Simulation summary

crystal, space group, system, theory, mean radial displacement of the defect's first coordination shell (positive outward) [Å], greatest distance moved by any host atom [Å]
CdHg3Se3Te, No. 160, "neutral vacant Cd site (VCd), 32-atom simulation cell", r²SCAN, -0.222, 0.386